Simulation summary

[r2SCAN+U] MnSeO4·H2O in C2/c: electron effective mass at 15° from c* = 0.60 m_e, conduction-band effective mass normal to that direction = 0.53 m_e
[r2SCAN meta-GGA] calcium silver titanium sulfide (CaAg2TiS4) in #121: volume = 24 A^3/atom
[r2SCAN meta-GGA] strontium tin vanadium oxide (SrSnV2O8) in #164: dNN(V–O) = 1.63 Å, dNN(Sn–O) = 2.03 Å, dNN(Sr–O) = 2.64 Å
[r2SCAN+U+rVV10] cesium lead vanadium bromide (CsPb2VBr8) in #2: V-projected spin moment magnitude from a calculation with spin-orbit coupling = 1.85 μB
[r2SCAN meta-GGA] Zr2Cu2GeSiAs2 in P-4m2: resistivity × MFP, worst axis = 69.7 ×10⁻¹⁶ Ω m²
[r2SCAN+rVV10] NaSn2IBr4 in #12: occupied Br 4p band center relative to the valence band maximum = -2.52 eV
[r2SCAN+rVV10] Ca2TeAt2 in #164: mean Bader atomic volume of calcium = 14.9 Å3, mean Bader atomic volume of tellurium = 49.9 Å3, mean Bader atomic volume of astatine = 56.2 Å3
[r2SCAN meta-GGA] Rh3Sn intermetallic in #221: formation energy = -0.2 eV/atom
[r2SCAN meta-GGA] La6RhAu2C in P21/c: La 5d orbital occupancy per atom = 2.1, La 5d-band center vs. EF (occupied states) = -1.84 eV, La 4f orbital occupancy per atom = 0.2, La 4f-band center vs. EF (occupied states) = -1.76 eV, Rh 4d orbital occupancy per atom = 8.3, Rh 4d-band center vs. EF (occupied states) = -2.80 eV
[r2SCAN meta-GGA] Ti5CuGa3 intermetallic in #193: plasma frequency ωp = 2.18 eV, r.m.s. Fermi speed = 2.01 ×10⁵ m/s, product of resistivity and mean free path = 22.8 ×10⁻¹⁶ Ω m², lowest Drude plasma frequency = 1.51 eV, largest intraband plasma frequency = 3.12 eV, product of resistivity and electron mean free path along the most favourable axis = 12.1 ×10⁻¹⁶ Ω m²
[r2SCAN meta-GGA] Tl6Si2O7 in #147: O 2p orbital occupancy per atom = 5.1, occupied O 2p band center relative to the valence band maximum = -3.46 eV
[r2SCAN meta-GGA] HfTiNb2 intermetallic in #216: absorption cross section per unit volume of a small sphere in water from 400 to 700 nm = 16 μm²/μm³, absorption cross section per unit volume of a small sphere in water from 700 to 1350 nm = 4.8 μm²/μm³